First-principles data

At the HSE06 ΔSCF on r2SCAN+rVV10 geometries level, a surface Hf atom (bonded to 6 O, and to N of the adsorbate; 1.8 Å below the adsorbate-free surface's top heavy atom; one of 2 alike) beside the adsorbed product of the step O-H* + HfCp(NMe2)3 → O-Hf(NMe2)3* + CpH on hydroxylated (-111) surface of monoclinic HfO2 with 2.3 terminal and 2.3 bridging OH groups per nm² (θ = 0.76 nm⁻²) (remark: its lab check passed, but had no case like this; the product may have lower forms; less sure for a transition metal in a compound) shows a hafnium 4f7/2 core-electron binding energy shift (ΔCEBE) from the same level in the substrate of 0.00 eV.
At the HSE06 ΔSCF on r2SCAN+rVV10 geometries level, a Hf atom (bonded to 4 Cl, and to F of the surface) of intact adsorbed HfCl4 on F-terminated amorphous SiO2 (4.1 F nm⁻²) (θ = 0.69 nm⁻²) (remark: not checked against measurements; one small patch, and a learned potential made the glass; the surface is metastable, as it has a lower form; less sure for a transition metal in a compound) shows a hafnium 4f7/2 core-electron binding energy shift (ΔCEBE) from Hf bonded to 4 Cl in gaseous HfCl4 of -0.62 eV.